{"formula": "YBe3P3 (yttrium beryllium phosphide)", "sg": "#148", "xc": "r2SCAN", "electron density-of-states effective mass [mₑ]": 1.8, "effective DOS Nc (T = 300 K) [cm^-3]": 5.9e+19, "energy offset of the second conduction band from the first [eV]": 0.46, "valence-band hole effective mass [mₑ]": 0.34, "mdh* [mₑ]": 0.61, "300 K effective density of valence-band states NV [cm^-3]": 1.2e+19}
{"formula": "Sr3CuMnO6 (strontium copper manganese oxide)", "sg": "#15", "xc": "r²SCAN+U", "largest magnetic moment from the spin density integrated over an atomic sphere [μB]": 2.62, "avg. spin splitting (VBM − 1 eV to VBM) [eV]": 0.021, "mean spin-splitting energy over the first 1 eV of the unoccupied bands [eV]": 0.027, "ΔE (lowest non-altermagnetic order minus lowest altermagnetic order) [meV per magnetic atom]": 0.2}
{"formula": "CuCr5S8 (copper chromium sulfide)", "sg": "#216", "xc": "HSE06", "calculated Eg (one spin channel) [eV]": 2.49}
{"formula": "Ta6Cr5Mn intermetallic", "sg": "#71", "xc": "r2SCAN", "average volume per atom [A^3/atom]": 15}